ordered Ga1.125Al0.875O3 (R3) was studied in HSE06, where its bandgap calculated with spin–orbit coupling (SOC) equals 5.83 eV.

Within r2SCAN, a Ba4Ge3Sr(112) slab (I4/mcm) (remark: on (112), N next to Ba and Sr, H to Ba and Ge) is found to have an E_ads(dissociated NH3, adjacent fragments, r2SCAN) of -1.51 eV.

InSi2N3 (Cmc21) was studied in r2SCAN, where its mean atomic volume equals 11.5 Å³/atom.

Within r2SCAN, Bi2C2Hf3 (R-3m) is found to have a calculated band gap E_g of 0.00 eV.

Within r2SCAN+rVV10, Ga2Ge2AsTe (R3m) is found to have a bulk modulus B_0 of 44 GPa.

Within r2SCAN, As2BaGe (I-42d) (elements: metals) is found to have a lowest antisite pair formation energy of 1.53 eV.

Within r2SCAN, Mg26O27Ti (Fm-3m) (remark: the magnetic order is undecided) is found to have a largest local moment of 1.32 μB, a magnetization of 0.05 T and an energy gain of the FM state over the most stable alternative spin configuration of 0.0 meV per magnetic atom.

Within vdW-DF-cx, ClSeTa (F-43m) is found to have a mean atomic volume of 21.5 Å³/atom.

Within r2SCAN, Co4Fe3V (R-3m) is found to have an RMS Fermi velocity v_F,rms of 3.83 10⁵ m/s, a plasma frequency along the a axis of 3.39 eV, an ω_p,b of 3.39 eV and a c-axis plasma frequency of 3.45 eV.

Within r2SCAN, an Ag2Na3NiSn3(10-10) slab (P-62m) (non-spin-polarized) is found to have a work function φ of 3.14 eV.

P6Pt4Sr (C2/c) was studied in r2SCAN, where its calculated band gap E_g equals 0.53 eV.

Mg12O48SeW11 (C2) was studied in r2SCANh, where its calculated band gap E_g equals 4.09 eV.

Within r2SCAN, Fe2MoSi (Fm-3m) is found to have a mean atomic volume of 12.3 Å³/atom.

Within r2SCANh, BeH4Rb2 (Pnma) is found to have a calculated band gap E_g of 5.82 eV.

Interstitial H in Cu3P4S3I3 (Pnma) was studied in r2SCAN+rVV10, against HSE06's band edges, where its trap depth of the deepest defect level, relative to the nearest band edge equals 1.10 eV, its depth of the donor charge transition level from the CBM equals 1.59 eV and its acceptor energy level E_A measured from the top of the valence band equals 1.10 eV.

The (012) surface of LaThB4C2 (Pbam) was studied in r2SCAN, where its specific surface energy equals 1.68 J/m^2.

Al8As16GaIn7 (P-4) was studied in the study of doping limits (r2SCAN, against HSE06's band edges), where its E_F − E_V at the p-type doping limit equals -0.33 eV and its n-type dopability limit below the conduction-band minimum (CBM) equals -0.45 eV.

Within r2SCAN, an O7Pm2Ti2(110) slab (Fd-3m) (remark: 4f levels left out) is found to have an E_vac − E_VBM of 5.85 eV.

B16MgN16 (P-6m2) was studied in HISS, where its calculated electronic band gap at the HISS level equals 3.21 eV.

SiTe (R3m) was studied in rev-vdW-DF2, where its ΔE_f equals 0.17 eV per atom.

Within r2SCAN, Se26Zn27 (Imm2) (non-spin-polarized) is found to have a calculated smallest direct band-gap energy E_g,dir of 2.13 eV.

BaIrMg (P4/nmm) was studied in r2SCAN, where its ΔE_f equals -0.25 eV per atom.

Within r2SCAN, RbNbW2O9 (Cmm2) is found to have a net magnetic moment μ of 0.00 μB/atom.

Within HSE06, Cs2NiS2Te (P21/m) is found to have a calculated band gap E_g of 2.07 eV.

BiCu2S4Sb (Cm) was studied in r2SCAN+D4, where its mean atomic volume equals 21.3 Å³/atom.

Within r2SCAN, Pr2MgNiO6 (P21/c) is found to have a ΔE_f of -2.78 eV per atom.

Within QSGW with the vertex, BePdSe2 (P42/mmc) is found to have a vertex-corrected QSGW band gap of 1.29 eV and an E_g^dir (QSGW + vertex) of 1.89 eV.

Pd8Zr27N24 (R32) was studied in r2SCAN, where its mean atomic volume equals 13.0 Å³/atom.

FePd3Pb (I4/mmm) was studied in r2SCAN, where its crystallographic density D_x equals 11.40 g/cm³, its energy above the lowest-energy combination of other phases equals 45 meV/atom, its crystal binding energy relative to isolated atoms equals 4.15 eV per atom and its electronic DOS g(E_F) equals 0.50 per eV per atom.

NaGdSi2N4 (I-4) was studied in HSE06, where its calculated band gap E_g equals 4.75 eV.

hexagonal close-packed Mg was studied in PBEsol, where its crystallographic density D_x equals 1.79 g/cm³, its energy above the lowest-energy combination of other phases equals 0 meV/atom and its electronic DOS g(E_F) equals 0.42 per eV per atom. In the lab, it shows a density of 1.74 g/cm³ (HCP, 298 K).

Within r2SCAN, a Ba3Br2Ca4H12(12-31) slab (P-6) is found to have a specific surface energy of 0.47 J/m^2.